First-principles data

## barium gallium nitride (BaGaN) in C2/m
DFT (r2SCAN) results
avg. Bader vol. (Ba): 27.7 Å³
avg. Bader vol. (Ga): 27.5 Å³
avg. Bader vol. (N): 15.5 Å³

## YbMn4Cm3O12 in Pm
r2SCAN+U results
dNN(Mn–O): 1.92 Å
dNN(Yb–O): 2.26 Å
closest curium–oxygen separation: 2.33 Å